| crystal | space group | method | μ$_{spin}$(Mo) [μB] |
|---|---|---|---|
| MoBr$_3$ | Pmmn, no. 59 | LAK | 2.13 |